We ran r2SCAN on the monoclinic Co₂Fe₃Mn₂ (110) surface [No. 12] (11.4-Å-thick slab) and found that its density of states within about 0.2 eV of the Fermi level is 0.654 states/eV per atom, its spin polarisation near the Fermi level is -53.44 % and its largest spin moment on one atom is 3.921 μB.
We ran HSE06 on a (001) slab of Ba₄PPt (around 10 Å in thickness, indices relative to the ordered structure's axes, outermost Pt exchanged for Au) and found that its density of states within about 0.2 eV of the Fermi level is 0.791 states/eV per atom.
When the hexagonal Cu₂Ta (112̄0) surface [No. 191] (8.4-Å-thick slab) is calculated with HSE06, the density of states within about 0.2 eV of the Fermi level is 0.682 states/eV per atom.
We ran r2SCAN+SOC on the tetragonal MgPt₂SrZn (100) surface [No. 119] (8.3-Å-thick slab) and found that its density of states within about 0.2 eV of the Fermi level is 0.488 states/eV per atom.
When the (001) surface of Sr4Ag [I4/m] (8.1 Å film) is calculated with HSE03 (remark: doubtful), the density of states within about 0.2 eV of the Fermi level is 0.878 states/eV per atom.
When the triclinic C₃Hf₂Zr₂ (001) surface [No. 2] (16.8-Å-thick slab) is calculated with PBEsol, the density of states within about 0.2 eV of the Fermi level is 0.530 states/eV per atom.
When the (110) surface of HfTiGe4 [C2/m] (11.8 Å film) is calculated with PBEsol, the density of states within about 0.2 eV of the Fermi level is 0.662 states/eV per atom.
When the cubic GaMn₂Mo (110) surface [No. 225] (8.2-Å-thick slab) is calculated with optB86b-vdW (remark: doubtful), the density of states within about 0.2 eV of the Fermi level is 1.215 states/eV per atom, the spin polarisation near the Fermi level is -10.55 % and the largest spin moment on one atom is 3.169 μB.
When the orthorhombic Ge₃NiY (100) surface [No. 65] (8.1-Å-thick slab) is calculated with r2SCAN, the density of states within about 0.2 eV of the Fermi level is 0.467 states/eV per atom.
When the orthorhombic Au₃CuIn (100) surface [No. 59] (8.3-Å-thick slab) is calculated with PBEsol (remark: doubtful), the density of states within about 0.2 eV of the Fermi level is 0.373 states/eV per atom.
When the (101) surface of Au2In [I4/mcm] (13.6 Å film) is calculated with r2SCAN+D3(BJ)-ATM (remark: doubtful), the density of states within about 0.2 eV of the Fermi level is 0.305 states/eV per atom.
When the tetragonal Ga₆Sr (101) surface [No. 125] (4.8-Å-thick slab) is calculated with HISS, the density of states within about 0.2 eV of the Fermi level is 0.302 states/eV per atom.
We ran r2SCAN+SOC on orthorhombic CPRu₂Y [No. 63] and found that its density of states within about 0.2 eV of the Fermi level is 0.316 states/eV per atom.
When KRh2As2 [I4/mmm] is calculated with r2SCAN+SOC, the density of states within about 0.2 eV of the Fermi level is 0.309 states/eV per atom.
When a (100) film of NbFe4B2 (about 8 Å thick (on the ordered crystal's own axes)) is calculated with r2SCAN, the density of states within about 0.2 eV of the Fermi level is 0.572 states/eV per atom, the spin polarisation near the Fermi level is -9.96 % and the largest spin moment on one atom is 2.999 μB.
We ran TASK on the tetragonal Co₃Ti (100) surface [No. 139] (7.1-Å-thick slab) (remark: doubtful) and found that its density of states within about 0.2 eV of the Fermi level is 0.723 states/eV per atom, its spin polarisation near the Fermi level is -62.55 % and its largest spin moment on one atom is 1.969 μB.
We ran optB86b-vdW on the orthorhombic HfNiSi₃Ti (010) surface [No. 38] (7.4-Å-thick slab) and found that its density of states within about 0.2 eV of the Fermi level is 0.684 states/eV per atom.
We ran BEEF-vdW on the monoclinic Ge₂IrPt (001) surface [No. 11] (18.6-Å-thick slab) and found that its density of states within about 0.2 eV of the Fermi level is 0.313 states/eV per atom.
When the tetragonal AlSc₂Y (110) surface [No. 99] (7.0-Å-thick slab) is calculated with r2SCAN, the density of states within about 0.2 eV of the Fermi level is 1.393 states/eV per atom.
We ran r2SCAN+rVV10 on PdV2S2Se4 [C2/m] and found that its density of states within about 0.2 eV of the Fermi level is 0.261 states/eV per atom.
We ran optB88-vdW on hexagonal AuIr₂Mg₃Y₃ [No. 189] and found that its density of states within about 0.2 eV of the Fermi level is 0.643 states/eV per atom.
We ran PBEsol on the hexagonal CuMgSb (101̄0) surface [No. 186] (11.2-Å-thick slab) and found that its density of states within about 0.2 eV of the Fermi level is 0.199 states/eV per atom.
When the monoclinic CoTeY₃ (010) surface [No. 11] (7.8-Å-thick slab) is calculated with r2SCAN, the density of states within about 0.2 eV of the Fermi level is 0.743 states/eV per atom.
We ran PBEsol on a (001) slab of GeMn₄S₈ (around 14 Å in thickness, indices relative to the ordered structure's axes, outermost S exchanged for O) and found that its density of states within about 0.2 eV of the Fermi level is 0.317 states/eV per atom, its spin polarisation near the Fermi level is 24.99 % and its largest spin moment on one atom is 3.357 μB.
We ran PBEsol on the (100) surface of RuRh8 [I4/mmm] (4.0 Å film) and found that its density of states within about 0.2 eV of the Fermi level is 1.863 states/eV per atom.
We ran HSE06 on the (100) surface of CoCu3Al5 [I-4m2] (4.0 Å film) and found that its density of states within about 0.2 eV of the Fermi level is 0.358 states/eV per atom, its spin polarisation near the Fermi level is -15.52 % and its largest spin moment on one atom is 1.298 μB.
We ran PBEsol on the tetragonal CaMg₃Sr₂ (110) surface [No. 123] (8.6-Å-thick slab) and found that its density of states within about 0.2 eV of the Fermi level is 1.026 states/eV per atom.
When the (100) surface of Sc2Ti2Sn2O [I4/mmm] (6.2 Å film) is calculated with r2SCAN, the density of states within about 0.2 eV of the Fermi level is 1.130 states/eV per atom.
We ran HISS on the tetragonal CuHfPd (110) surface [No. 107] (7.1-Å-thick slab) and found that its density of states within about 0.2 eV of the Fermi level is 0.510 states/eV per atom.
We ran r2SCAN+SOC on the (010) surface of Pd3Ge [Pnma] (3.9 Å film) and found that its density of states within about 0.2 eV of the Fermi level is 0.504 states/eV per atom.
We ran r2SCAN+SOC on MgZr2Mo [P4/mmm] and found that its density of states within about 0.2 eV of the Fermi level is 0.901 states/eV per atom and its mean Fermi velocity is 3.293 10⁵ m/s.
We ran HSEsol on Ta2NbWC4 [P4mm] and found that its density of states within about 0.2 eV of the Fermi level is 0.293 states/eV per atom.